{"compound": "ZrO2", "space_group": "C2/m", "system": "(110) facet, d_slab = 9.0 Å", "method": "r²SCAN", "electron affinity χ [eV]": 2.7, "experiment": "ZrO2 (phase not stated): electron affinity = 2.4 eV"}
{"compound": "AlPSiS", "space_group": "P3m1", "system": "2D slab, 3 ML", "method": "PBEsol+D3(BJ)", "remark": "doubtful: the gap is so narrow that the bands may be crossed or inverted", "calculated band gap E_g [eV]": 0.1}